formula; space group; theory; result
Co₄Si₃ (cobalt silicide); P2₁; r2SCAN meta-GGA; volume 10.8 Å³/atom
LaThC (lanthanum thorium carbide); P4/nmm; r²SCAN+rVV10; formation energy -0.27 eV/atom
Ti₂RuO₅ (titanium ruthenium oxide); Pmn2₁; r²SCAN+U; formation energy -2.65 eV/atom
NiTeO₃; R3̄; r²SCAN+U; formation energy -1.21 eV/atom